| Formula | Space group | Case | Method | Remark | Formation energy E$_f$ [eV] |
|---|---|---|---|---|---|
| Li$_2$MnTeO$_6$ | C2, no. 5 | neutral tellurium-on-lithium antisite defect (6-fold site), 30-atom cell, μ$_i$ = μ$_i$(pure element) | GGA-PBEsol | - | 6.1 |
| Ba2Ga3Si | Fmmm | neutral Ga vacancy (site 1 of 2), 24-atom cell, from the pure elements | HSE06 | doubtful: it includes the strain energy of another functional's geometry | 2.1 |